Simulation summary

We ran r²SCAN on r²SCAN+rVV10 geometries on an O atom (in Cl4HOSi2; bonded to H and Si; donating an H bond to O) of the adsorbed product of the step O-Si(SiCl3)Cl2* + H2O → O-Si(SiCl3)Cl(OH)* + HCl (earlier: Si2Cl6 binds at O-H and loses Cl as HCl; SiCl3 = trichlorosilyl) on amorphous InGaZnO4 surface at a coverage of 6.9 OH per nm² (surface coverage 0.86 nm⁻²) (remark: one small patch, and a learned potential made the glass; the surface is metastable, as it has a lower form; the product may have lower forms) and found that its net Bader charge of the oxygen atom in the ground state is -1.50 e, its q_Bader(O) with the core hole (hole charge included) is -0.86 e and its Bader electrons gained by the adsorbate upon core-hole creation (overestimates the charge transfer) is 0.15.

We ran RPBE on the Σ3 (771)/(113)[1-10] asymmetric tilt grain boundary in fcc Au (remark: not checked against measurements) and found that its W_sep (work of separation) is 1.09 J/m².